DFT results

Compound & Space group & System & Method & Remark & Result \\
\hline
Zn5Ge & C2/m & at the lattice parameters of Pd5Ge & vdW-DF3-opt1 & - & density of states N(E) averaged over approximately E_F ± 0.2 eV 0.313 states/eV per atom \\
WMo3N4 & Cmm2 & - & HSE12+SOC & - & density of states N(E) averaged over approximately E_F ± 0.2 eV 0.357 states/eV per atom \\
Sn2GeSi5 & P3m1 & - & r2SCAN & - & density of states N(E) averaged over approximately E_F ± 0.2 eV 0.059 states/eV per atom \\
TiNbGe4 & F222 & - & LDA & - & density of states N(E) averaged over approximately E_F ± 0.2 eV 0.335 states/eV per atom \\
Sn3Si2C3 & Fmm2 & - & LDA & - & density of states N(E) averaged over approximately E_F ± 0.2 eV 0.559 states/eV per atom \\
VGe2 & I4/mmm & - & r2SCAN & - & density of states N(E) averaged over approximately E_F ± 0.2 eV 0.410 states/eV per atom; mean Fermi velocity ⟨v_F⟩ 5.154 10⁵ m/s \\
Sr2Ca & R-3m & - & LDA & - & density of states N(E) averaged over approximately E_F ± 0.2 eV 1.481 states/eV per atom; mean Fermi velocity ⟨v_F⟩ 2.549 10⁵ m/s \\
AuIn2 & C2/c & - & BLYP & - & density of states N(E) averaged over approximately E_F ± 0.2 eV 0.372 states/eV per atom \\
TaNb3Ni2 & Amm2 & - & r2SCAN & - & density of states N(E) averaged over approximately E_F ± 0.2 eV 0.795 states/eV per atom \\
AuAgIn3Sn & Pmm2 & at 1.5 GPa & HSE06 & - & density of states N(E) averaged over approximately E_F ± 0.2 eV 0.278 states/eV per atom \\
PrIrPt & Imma & -3% uniaxial strain along [100] & PBEsol & doubtful & density of states N(E) averaged over approximately E_F ± 0.2 eV 2.528 states/eV per atom; largest on-site spin moment 1.975 μB; strain energy per atom 12.84 meV atom⁻¹; uniaxial tensile stress (negative in compression) -7.779 GPa \\
Nb2SiSb3 & P-4m2 & - & AM05 & - & density of states N(E) averaged over approximately E_F ± 0.2 eV 0.356 states/eV per atom \\
Nb2RuAl3 & R-3m & - & LDA & - & density of states N(E) averaged over approximately E_F ± 0.2 eV 0.799 states/eV per atom \\
MgSn5 & P-62m & - & TM & - & density of states N(E) averaged over approximately E_F ± 0.2 eV 0.485 states/eV per atom \\
LiMgPdSn-type VFeCoSi & - & - & PBEsol+SOC & - & density of states N(E) averaged over approximately E_F ± 0.2 eV 0.562 states/eV per atom; largest on-site spin moment 1.035 μB; magnitude of the largest atomic orbital magnetic moment 0.024 μB \\
NbAuB & P-62m & at the lattice parameters of NbNiB & r2SCAN & - & density of states N(E) averaged over approximately E_F ± 0.2 eV 0.456 states/eV per atom \\
TiMoCu & P4/nmm & - & LDA & - & density of states N(E) averaged over approximately E_F ± 0.2 eV 0.543 states/eV per atom \\
Ag4NiZn3 & P4/mmm & - & BEEF-vdW & - & density of states N(E) averaged over approximately E_F ± 0.2 eV 0.426 states/eV per atom \\
Pd2NiSn & Fm-3m & at the lattice parameters of Pd2AgSn & r2SCAN & - & density of states N(E) averaged over approximately E_F ± 0.2 eV 0.780 states/eV per atom; mean Fermi velocity ⟨v_F⟩ 4.418 10⁵ m/s; spin polarization near E_F -43.21 %; largest on-site spin moment 0.575 μB \\
Pd3Au & Cmmm & - & HSE06 & - & density of states N(E) averaged over approximately E_F ± 0.2 eV 0.985 states/eV per atom \\
Ag2CdVTe4 & I-42m & - & r2SCAN & - & density of states N(E) averaged over approximately E_F ± 0.2 eV 0.410 states/eV per atom; spin polarization near E_F 79.79 %; largest on-site spin moment 1.638 μB \\
Sc3CoAl3Ge2 & P-62m & (10-10) biaxial strain, ε_∥ = +1.5%, ε_⊥ = 0 & r2SCAN+rVV10 & - & density of states N(E) averaged over approximately E_F ± 0.2 eV 0.301 states/eV per atom; strain energy per atom 6.365 meV atom⁻¹; half-trace of the in-plane stress tensor (compression negative) 3.899 GPa \\
TaPd & Pmma & - & LDA & - & density of states N(E) averaged over approximately E_F ± 0.2 eV 0.909 states/eV per atom; mean Fermi velocity ⟨v_F⟩ 3.763 10⁵ m/s \\
BaRh2GaAs & I4mm & (100) biaxial strain, ε = -1% & MS-PBEl & - & density of states N(E) averaged over approximately E_F ± 0.2 eV 0.260 states/eV per atom \\
ZrNbMo2Ge2 & P4mm & - & HSEsol & - & density of states N(E) averaged over approximately E_F ± 0.2 eV 0.482 states/eV per atom \\
ZrTa & P4/nmm & - & HSE06 & - & density of states N(E) averaged over approximately E_F ± 0.2 eV 1.009 states/eV per atom; mean Fermi velocity ⟨v_F⟩ 4.319 10⁵ m/s; polycrystalline shear modulus in the Voigt-Reuss-Hill approximation 55.26 GPa; Young's modulus E in the Hill approximation 144.3 GPa; elastic stiffness c11 201.4 GPa; elastic stiffness c12 84.03 GPa \\
ZrTiCu2Si4 & P4mm & - & PBEsol & - & density of states N(E) averaged over approximately E_F ± 0.2 eV 0.451 states/eV per atom; polycrystalline shear modulus in the Voigt-Reuss-Hill approximation 95.78 GPa; Young's modulus E in the Hill approximation 235.2 GPa; elastic stiffness c11 249.0 GPa; elastic stiffness c12 109.7 GPa; elastic stiffness c13 95.25 GPa \\
ZrNbCSn & P-3m1 & - & PBEsol & - & density of states N(E) averaged over approximately E_F ± 0.2 eV 0.394 states/eV per atom; polycrystalline shear modulus in the Voigt-Reuss-Hill approximation 90.22 GPa; Young's modulus E in the Hill approximation 226.5 GPa; elastic stiffness c11 252.6 GPa; elastic stiffness c12 80.29 GPa; elastic stiffness c13 116.5 GPa \\
ScTa3Zr2 & P-62m & at the lattice parameters of ScHf3Zr2 & PBEsol & - & density of states N(E) averaged over approximately E_F ± 0.2 eV 1.335 states/eV per atom; intraband plasma frequency ω_p (isotropic average) 3.022 eV; intraband plasma energy for polarisation parallel to the basal plane 2.852 eV; ħω_p,c 3.336 eV; direction-averaged resistivity scaling figure of merit (ρ_0λ) 13.08 10⁻¹⁶ Ω m²; ab-plane ρ × λ 15.83 10⁻¹⁶ Ω m² \\
BaPdCuGa & R3m & +3% biaxial strain in the (0001) plane & TM & - & density of states N(E) averaged over approximately E_F ± 0.2 eV 0.616 states/eV per atom; mean Fermi velocity ⟨v_F⟩ 4.916 10⁵ m/s; strain energy per atom 18.88 meV atom⁻¹; half-trace of the in-plane stress tensor (compression negative) 4.582 GPa \\
Pd3Cu & I4/mmm & - & MGGAC & doubtful: the average over energy may be far from the value at the Fermi level itself, and can even change the other way & density of states N(E) averaged over approximately E_F ± 0.2 eV 1.248 states/eV per atom \\
CoGa2Al6 & P-62m & - & BEEF-vdW & - & density of states N(E) averaged over approximately E_F ± 0.2 eV 0.273 states/eV per atom \\